crystal, space group, method, remark, ΔE_mix vs. I-42m Cu2MnGeSe4 and I-42m Au2MnGeSe4 [meV/atom]
CuAuMnGeSe4, I-4, LDA, doubtful: it includes the strain energy of another functional's geometry, -1.462